formula, space group, system, functional, remark, result
Y3RuAl3Si2, #189, -, SevenNet-0 (machine-learned potential), -, frequency of the lowest Γ-point optical mode (negative values denote imaginary frequencies) 84.22 cm-1
CuAu-ordered GaAlN2, P-4m2, at 4 GPa, PBEsol, -, unit-cell edge length a 3.122 Å; c-axis length 4.393 Å; density 4.838 g/cm3; average nearest-neighbour interatomic distance 1.896 Å; shortest Ga nearest-neighbour distance 1.935 Å; longest Ga bond length in the first coordination shell 1.935 Å
CsNaHgF6, P312, -, SevenNet-0 (machine-learned potential), -, frequency of the lowest Γ-point optical mode (negative values denote imaginary frequencies) 52.72 cm-1
Y2GaAl, #123, -, r2SCAN, -, enthalpy of formation -0.56 eV per atom
HfNiGe2, P4/nmm, -, r2SCAN, without LO-TO splitting, highest-frequency Γ mode without LO–TO splitting 267 cm-1
CdHg3O4, #6, -1% isotropic strain within the (010) plane, optB86b-vdW, -, elastic strain energy 1.565 meV per atom; half-trace of the in-plane stress tensor (compression negative) -1.502 GPa
ScPdCoGa, #216, -, PBEsol, not the ground state, "longitudinal sound speed in the polycrystalline material 5.000 km s⁻¹; speed of sound (shear waves, polycrystal) 2.294 km s⁻¹; Debye temperature derived from elastic moduli 317.3 K"
Sc2ZnGeO6, #146, shear strain of +5.4% between the [11-20] and [1-100] directions, PBEsol, -, static dielectric constant 19.3
Ru2Pt, #189, -, vdW-DF2, -, enthalpy of formation 0.07 eV per atom
CuBC4N4, #215, -, r2SCAN, -, mean atomic volume 15.6 Å³ per atom
Cs2Bi2O5, #1, -1.5% strain applied along the [100] axis, PBEsol, -, average transverse strain 0.959 %
Ti6Mn3TlCd2, Cmmm, -, r2SCAN, -, electronic density of states near the Fermi level (within about 0.4 eV) 0.646 states/eV per atom
B4AsP3, #215, -, AM05, doubtful, average high-frequency dielectric constant 9.512; orientationally averaged refractive index in the long-wavelength limit 3.084
HgZnSSe, P3m1, "+3% biaxial strain in the (0001) plane, other dimensions held", HSE06, -, computed E_g (direct) 0.758 eV
Mg3ZnO4, #65, -, PBEsol, -, "frequency of the lowest Γ-point optical mode (negative values denote imaginary frequencies) 156.4 cm-1; lattice thermal conductivity at 300 K, averaged over x, y and z 18.65 W/m·K; mean phonon thermal conductivity κ_ph at 300 K, excluding phonon-isotope scattering 19.36 W/m·K"
YInBr6, #5, -, DD-RSH-CAM, -, computed VBM–CBM gap 5.32 eV